Computed values

PBEsol ΔSCF on r2SCAN+rVV10 geometries run on bare, unpassivated amorphous InGaZnO4, surface Zn atom (bonded to 3 O, and to C of the adsorbate; 1.7 Å below the adsorbate-free surface's top heavy atom) beside reacted AlMe3 (split into C2H6Al (on O and Zn) and CH3 (on In)), θ = 0.86 nm⁻² (remark: its lab check passed, but had no case like this; one small patch, and a learned potential made the glass; other products may be lower) finished: XPS chemical shift of Zn 2p3/2 from the substrate component = 0.82 eV